CsKSnSeS2 in C2/m, no. 12 | r2SCAN+rVV10 | bulk modulus: 17 GPa
BaTi4O6 in Pmm2, no. 25 | r2SCAN+U | gap slope with pressure: -11.9 meV/GPa | calculated gap slope with log volume: 2.08 eV | calculated least direct gap slope with log volume: 1.47 eV | log moment slope with log volume: 1.77 | hydrostatic bulk modulus: 174 GPa